Calculated properties

Formula & Space group & Case & measured & Method & Remark & Result \\
\hline
monoclinic ZnSiO$_3$ & C2/m & (001) facet, 22.1 Å film & - & WC & - & valence band maximum below the vacuum level 7.71 eV \\
trigonal Sn$_3$Hf$_3$S$_6$Te$_4$Se$_2$ & P3 & - & - & PBE & - & density of states within about 0.4 eV of the Fermi energy 0.183 states/eV per atom \\
TaMoS2Se2 & Cm & sheet, 2 layers & - & PBE+D3(BJ) & - & density of states within about 0.2 eV of the Fermi energy 0.529 states/eV per atom \\
tetragonal BaCaF$_2$Cl$_2$ & P4mm & point defect $\mathrm{O_{F}}$, 1 in 8 & - & SevenNet-0 (machine-learned potential) & - & energy of substitution 3.56 eV \\
InAlO3 & R3m & (11-20) surface, 9.7 Å film & - & HSE06@PBE & - & calculated E$_g$ (direct) 3.019 eV \\
cubic SrCaTi$_2$O$_6$ & Fm-3m & - & - & AM05+U & - & Voigt–Reuss–Hill shear modulus 111.8 GPa; Young's modulus E in the Hill approximation 277.6 GPa \\
MoSSe & P-6m2 & As substituting for Se (site 2 of 2), 1 in 12 & - & r²SCAN+D3(BJ) & - & unit cell dimension a 3.234 Å; c 25.20 Å; mean dopant-site bond length (CN = 3) 2.521 Å; relative change in volume per atom -0.475 % \\
K4Na4O2ICl3 & Amm2 & - & - & LDA & - & average electron effective mass 0.37 mₑ \\
tetragonal GeSi$_5$N$_8$ & I-4 & point defect $\mathrm{V_{N}}$[0] (next to 3 Si), 28-atom cell, from the pure elements & - & MACE-MPA-0+D3(BJ) (machine-learned potential) & - & formation energy 4.67 eV \\
monoclinic TaSSe & P2$_1$/m & - & - & PBE+D3(BJ) & - & unit cell dimension a 5.851 Å; length of lattice vector b 3.388 Å; c 6.513 Å; calculated density 7.911 g/cm³; mean nearest-neighbor separation 2.504 Å; β (conventional cell) 108.3 degrees \\
orthorhombic In$_2$S$_3$ & Imm2 & - & In2S3 (I41/amd): formation enthalpy = -82.8 kcal/mol (Knudsen mass spectrometry) & LDA & - & E$_{form}$ -0.60 eV atom⁻¹ \\
triclinic GeCSi$_{10}$ & P1 & point defect $\mathrm{V_{Si}}$[0] (site 9 of 10), 36-atom cell, from the pure elements & - & AM05 & doubtful: it includes the strain energy of another functional's geometry & formation energy 3.07 eV \\